Calculated properties

* barium manganese vanadium oxide (Ba2MnVO6) (P4/mmm, tetragonal): HSE net spin moment 0.40 μB per atom
* ordered Sr0.5Ca0.5RuO3 (P4/mmm, tetragonal), under 8 GPa: revPBE (remark: doubtful) net spin moment 0.34 μB per atom
* calcium manganese antimonide (CaMn2Sb2) (P-3m1, trigonal): HSEsol net spin moment 0.00 μB per atom
* CrTiCN (Cm, monoclinic): GGA-PBE net spin moment 0.00 μB per atom
* rutile-type manganous fluoride: WC net spin moment 0.00 μB per atom
* MnPC (Pmm2, orthorhombic): revTPSS net spin moment 1.01 μB per atom
* manganese iron tin germanide (MnFe5Sn2Ge2) (Cm, monoclinic), ε_[100] = +1%, uniaxial: GGA-PBE net spin moment 1.11 μB per atom
* TaReS3Se (P3m1, trigonal): PBE+D3(BJ) net spin moment 0.04 μB per atom
* rubidium yttrium chromium oxide (RbYCr2O6) (P4/mmm, tetragonal), alternating spin-up and spin-down (100) planes: HSE net spin moment 0.00 μB per atom
* VAsCl (Amm2, orthorhombic), biaxial ε_∥ = -3%, (100) plane: vdW-DF net spin moment 0.02 μB per atom
* strontium titanium vanadium oxide (Sr4TiV2O10) (I4/mmm, tetragonal): r²SCAN net spin moment 0.12 μB per atom
* sodium chromium oxide (C2/m, monoclinic), +2.25% [010]/[001] shear strain: GGA-PBE net spin moment 0.00 μB per atom
* strontium cobalt tungsten sulfide (Sr2CoWS6) (Fm-3m, cubic), under 8 GPa: DFT-LDA net spin moment 0.07 μB per atom
* Fe2AlO4 spinel: GGA-PBEsol net spin moment 1.29 μB per atom
* intermetallic CoPtCu (P3m1, trigonal): optB88-vdW (remark: not the ground state) net spin moment 0.00 μB per atom
* MnFeCo2Ni4 (Pmm2), -1% uniaxial strain along [100]: r²SCAN net spin moment 1.61 μB per atom